Calculated properties

Within r2SCAN+rVV10, NaCeBrCl4 (space group C2/m) is found to have a DOS effective mass md* of the conduction band of 41 mₑ, an effective density of states for electrons at T = 300 K of 6.6e+21 cm⁻³, an energy distance from the lowest conduction band to the next of 0.01 eV, a hole effective mass of 3.3 mₑ, a m*_DOS,h of 3.7 mₑ and an effective density of states in the valence band at 300 K of 1.8e+20 cm⁻³.
Within r²SCAN, Cs₂TeOF₄ (space group Cmcm, orthorhombic) is found to have a DOS effective mass md* of the conduction band of 4.6 mₑ, an effective density of states for electrons at T = 300 K of 2.4e+20 cm⁻³, an energy distance from the lowest conduction band to the next of 0.04 eV, a hole effective mass of 16 mₑ, a m*_DOS,h of 20 mₑ and an effective density of states in the valence band at 300 K of 2.2e+21 cm⁻³.
LiNa₅Br₆ (space group C2/m, monoclinic) was studied in r2SCAN+rVV10, where its DOS effective mass md* of the conduction band equals 0.33 mₑ, its effective density of states for electrons at T = 300 K equals 4.8e+18 cm⁻³, its energy distance from the lowest conduction band to the next equals 1.54 eV, its hole effective mass equals 2.3 mₑ, its m*_DOS,h equals 5.4 mₑ and its effective density of states in the valence band at 300 K equals 3.1e+20 cm⁻³.
Within r2SCAN+rVV10, PuBaNa₂Cl₈ (space group P2/m, monoclinic) is found to have a DOS effective mass md* of the conduction band of 6.1 mₑ, an effective density of states for electrons at T = 300 K of 3.8e+20 cm⁻³, an energy of the next same-spin conduction band above the lowest conduction band of 0.16 eV, a spin splitting between the conduction band edges of 1.12 eV, a hole effective mass of 1.3 mₑ and a m*_DOS,h of 3.5 mₑ.
Within r2SCAN+rVV10, Cs2SrMgAs2 (space group P-4m2) is found to have a DOS effective mass md* of the conduction band of 0.22 mₑ, an effective density of states for electrons at T = 300 K of 2.5e+18 cm⁻³, an energy distance from the lowest conduction band to the next of 0.66 eV, a hole effective mass of 2.6 mₑ, a m*_DOS,h of 2.4 mₑ and an effective density of states in the valence band at 300 K of 9.6e+19 cm⁻³.
Within r²SCAN, RuCuCsF₆ (space group C2/c, monoclinic) is found to have a DOS effective mass md* of the conduction band of 19 mₑ, an effective density of states for electrons at T = 300 K of 2.1e+21 cm⁻³, an energy of the next same-spin conduction band above the lowest conduction band of 0.40 eV, a hole effective mass of 6.0 mₑ, a m*_DOS,h of 8.0 mₑ and an effective density of states in the valence band at 300 K of 5.7e+20 cm⁻³.
PuTlNa₂Br₆ (space group R3, rhombohedral) was studied in r2SCAN+rVV10, where its DOS effective mass md* of the conduction band equals 18 mₑ, its effective density of states for electrons at T = 300 K equals 1.9e+21 cm⁻³, its energy of the next same-spin conduction band above the lowest conduction band equals 0.02 eV, its spin splitting between the conduction band edges equals 1.68 eV, its m*_DOS,h equals 23 mₑ and its effective density of states in the valence band at 300 K equals 2.7e+21 cm⁻³.
Mn₈Ba₈O₂₁ (space group Pm, monoclinic) was studied in r2SCAN+U, where its DOS effective mass md* of the conduction band equals 8.4 mₑ, its effective density of states for electrons at T = 300 K equals 6.2e+20 cm⁻³, its energy of the next same-spin conduction band above the lowest conduction band equals 0.03 eV, its hole effective mass equals 5.2 mₑ, its m*_DOS,h equals 6.2 mₑ and its effective density of states in the valence band at 300 K equals 3.8e+20 cm⁻³.
Within r²SCAN, Na2MoO4 (space group Fd-3m) is found to have a DOS effective mass md* of the conduction band of 17 mₑ, an effective density of states for electrons at T = 300 K of 1.8e+21 cm⁻³, an energy distance from the lowest conduction band to the next of 0.00 eV, a hole effective mass of 8.0 mₑ, a m*_DOS,h of 20 mₑ and an effective density of states in the valence band at 300 K of 2.2e+21 cm⁻³.
Within r2SCAN+rVV10, H₁₀O₈S (space group P4̄2₁c, tetragonal) is found to have a DOS effective mass md* of the conduction band of 0.54 mₑ, an effective density of states for electrons at T = 300 K of 9.8e+18 cm⁻³, an energy distance from the lowest conduction band to the next of 2.47 eV, a hole effective mass of 35 mₑ, a m*_DOS,h of 38 mₑ and an effective density of states in the valence band at 300 K of 5.8e+21 cm⁻³.
Within r2SCAN+U, CrYO₃ (space group Pnma, orthorhombic) is found to have a DOS effective mass md* of the conduction band of 4.2 mₑ, an effective density of states for electrons at T = 300 K of 2.1e+20 cm⁻³, an energy of the next same-spin conduction band above the lowest conduction band of 0.00 eV, a hole effective mass of 3.8 mₑ, a m*_DOS,h of 7.6 mₑ and an effective density of states in the valence band at 300 K of 5.2e+20 cm⁻³.
Within r²SCAN, Ca₆Si₂NH (space group P2₁/c, monoclinic) is found to have a DOS effective mass md* of the conduction band of 0.47 mₑ, an effective density of states for electrons at T = 300 K of 8.1e+18 cm⁻³, an energy distance from the lowest conduction band to the next of 0.00 eV, a hole effective mass of 0.65 mₑ, a m*_DOS,h of 1.6 mₑ and an effective density of states in the valence band at 300 K of 5.1e+19 cm⁻³.
CsRbCa2As2 (space group P4mm) was studied in r2SCAN+rVV10, where its DOS effective mass md* of the conduction band equals 0.26 mₑ, its effective density of states for electrons at T = 300 K equals 3.4e+18 cm⁻³, its energy distance from the lowest conduction band to the next equals 0.31 eV, its hole effective mass equals 1.3 mₑ, its m*_DOS,h equals 1.5 mₑ and its effective density of states in the valence band at 300 K equals 4.8e+19 cm⁻³.
Within r²SCAN, CoCu₂GeSe₄ (space group Pmn2₁, orthorhombic) is found to have a DOS effective mass md* of the conduction band of 3.2 mₑ, an effective density of states for electrons at T = 300 K of 1.4e+20 cm⁻³, an energy of the next same-spin conduction band above the lowest conduction band of 0.00 eV, a hole effective mass of 1.1 mₑ, a m*_DOS,h of 2.3 mₑ and an effective density of states in the valence band at 300 K of 8.5e+19 cm⁻³.
Within r2SCAN+rVV10, C₇H₆CuIN₄ (space group P1̄, triclinic) is found to have a DOS effective mass md* of the conduction band of 5.8 mₑ, an effective density of states for electrons at T = 300 K of 3.5e+20 cm⁻³, an energy distance from the lowest conduction band to the next of 0.22 eV, a hole effective mass of 4.9 mₑ, a m*_DOS,h of 5.7 mₑ and an effective density of states in the valence band at 300 K of 3.4e+20 cm⁻³.
VTaBa₂O₆ (space group I4/mmm, tetragonal) was studied in r2SCAN+U, where its DOS effective mass md* of the conduction band equals 1.7 mₑ, its effective density of states for electrons at T = 300 K equals 5.6e+19 cm⁻³, its energy of the next same-spin conduction band above the lowest conduction band equals 0.83 eV, its hole effective mass equals 7.5 mₑ, its m*_DOS,h equals 14 mₑ and its effective density of states in the valence band at 300 K equals 1.2e+21 cm⁻³.
Within r²SCAN, Ag₃SbS₄ (space group I4̄2m, tetragonal) is found to have a DOS effective mass md* of the conduction band of 0.12 mₑ, an effective density of states for electrons at T = 300 K of 1.1e+18 cm⁻³, an energy distance from the lowest conduction band to the next of 2.12 eV, a hole effective mass of 0.90 mₑ, a m*_DOS,h of 2.4 mₑ and an effective density of states in the valence band at 300 K of 9.1e+19 cm⁻³.
Ga₃KRb (space group I4/mmm, tetragonal) was studied in r²SCAN, where its DOS effective mass md* of the conduction band equals 0.79 mₑ, its effective density of states for electrons at T = 300 K equals 1.8e+19 cm⁻³, its energy distance from the lowest conduction band to the next equals 0.65 eV, its hole effective mass equals 0.96 mₑ, its m*_DOS,h equals 3.3 mₑ and its effective density of states in the valence band at 300 K equals 1.5e+20 cm⁻³.
ZrMnBa₂Te₅ (space group Cmc2₁, orthorhombic) was studied in r2SCAN+rVV10, where its DOS effective mass md* of the conduction band equals 0.92 mₑ, its effective density of states for electrons at T = 300 K equals 2.2e+19 cm⁻³, its energy of the next same-spin conduction band above the lowest conduction band equals 0.11 eV, its hole effective mass equals 1.2 mₑ, its m*_DOS,h equals 1.4 mₑ and its effective density of states in the valence band at 300 K equals 4.2e+19 cm⁻³.
Ta₂RaO₆ (space group Pbam, orthorhombic) was studied in r²SCAN, where its DOS effective mass md* of the conduction band equals 1.5 mₑ, its effective density of states for electrons at T = 300 K equals 4.8e+19 cm⁻³, its energy distance from the lowest conduction band to the next equals 0.18 eV, its hole effective mass equals 2.3 mₑ, its m*_DOS,h equals 3.0 mₑ and its effective density of states in the valence band at 300 K equals 1.3e+20 cm⁻³.
Within r²SCAN, ZnBiLiF₆ (space group P3̄1c, trigonal) is found to have a DOS effective mass md* of the conduction band of 0.75 mₑ, an effective density of states for electrons at T = 300 K of 1.6e+19 cm⁻³, an energy distance from the lowest conduction band to the next of 0.84 eV, a hole effective mass of 1.3 mₑ, a m*_DOS,h of 2.1 mₑ and an effective density of states in the valence band at 300 K of 7.4e+19 cm⁻³.
AuSrO₂ (space group C2/m, monoclinic) was studied in r²SCAN, where its DOS effective mass md* of the conduction band equals 1.3 mₑ, its effective density of states for electrons at T = 300 K equals 3.8e+19 cm⁻³, its energy distance from the lowest conduction band to the next equals 2.02 eV, its hole effective mass equals 1.6 mₑ, its m*_DOS,h equals 2.4 mₑ and its effective density of states in the valence band at 300 K equals 9.2e+19 cm⁻³.
Within r²SCAN, RuYbRa₂O₆ (space group Fm3̄m, cubic) is found to have a DOS effective mass md* of the conduction band of 12 mₑ, an effective density of states for electrons at T = 300 K of 1.1e+21 cm⁻³, an energy of the next same-spin conduction band above the lowest conduction band of 0.47 eV, a hole effective mass of 4.5 mₑ, a m*_DOS,h of 5.5 mₑ and an effective density of states in the valence band at 300 K of 3.3e+20 cm⁻³.
Within r2SCAN+U, SrCeVO4 (space group I4mm) is found to have a DOS effective mass md* of the conduction band of 2.3 mₑ, an effective density of states for electrons at T = 300 K of 8.7e+19 cm⁻³, an energy of the next same-spin conduction band above the lowest conduction band of 0.91 eV, a hole effective mass of 29 mₑ, a m*_DOS,h of 21 mₑ and an effective density of states in the valence band at 300 K of 2.4e+21 cm⁻³.